DFT results

PBE gives a (11-20) slab of PdAgCuIn (P3m1) (7.6 Å thick) a mean distance to the nearest neighbour of 2.626 Å, a distance between the film's outermost nuclei of 6.935 Å and a shortest distance between two atoms of 2.456 Å. PBE gives ZnCd3S4 (P-43m) a shear modulus (Hill average) of 20.20 GPa, a Young's modulus (Hill average) of 54.22 GPa, an energy of mixing from ZnS and CdS in the F-43m structure of 10.72 meV/atom, a Poisson's ratio (Hill average) of 0.342, a longitudinal speed of sound in a polycrystal of 4.322 km/s and a transverse speed of sound in a polycrystal of 2.119 km/s. HSE06@PBE gives a (11-20) slab of alpha-lithium aluminium oxide (14.0 Å thick) a calculated band gap of 5.2 eV. PET-OMat-S+D3(BJ) (machine-learned potential) predicts that a neutral arsenic-site vacancy (V_As) (site 2 of 2) in Ga3PAs2 (P3m1) (24-atom supercell under +0.5% (0001) biaxial strain ({111} of the parent cubic lattice), pure-element chemical potentials) has a formation energy of 3.0 eV. LDA gives a (010) slab of Pb4SnSe5 (R-3m) (8.6 Å thick) an electron affinity of 4.0 eV. r2SCAN predicts that a (11-20) slab of GeSiCSn (R3m) (3.8 Å thick) has a calculated band gap of 1.1 eV. PBEsol gives the (11-20) surface of α-Ti (P63/mmc) (7.2 Å film) a mean distance to the nearest neighbour of 2.715 Å, a distance between the film's outermost nuclei of 5.569 Å and a shortest distance between two atoms of 2.696 Å. r2SCAN gives the (010) surface of CdZnO2 (Cm) (8.5 Å film) a surface energy of 1.0 J/m2.